First-principles data

1. 4H-carborundum, Rh-for-C substitution, 1×10²⁰ cm⁻³ defects of charge +1 on quasi-cubic C sites of the 4H lattice, ignoring scattering by free carriers: HSE06 (partly with r2SCAN force constants) + T-matrix and Boltzmann transport (remark: the same calculation in r2SCAN missed its lab check on dopants that give free carriers; the defect's scattering is probably a little low; from a small supercell, whose images affect the defect strongly) mode-averaged phonon-defect scattering rate at ν = 2 THz 2.0 ns⁻¹, mode-averaged phonon-defect scattering rate at ν = 3 THz 260 ns⁻¹, mode-averaged phonon-defect scattering rate at ν = 4 THz 350 ns⁻¹, mode-averaged phonon-defect scattering rate at ν = 6 THz 71 ns⁻¹, mode-averaged phonon-defect scattering rate at ν = 8 THz 120 ns⁻¹, mode-averaged phonon-defect scattering rate at ν = 12 THz 170 ns⁻¹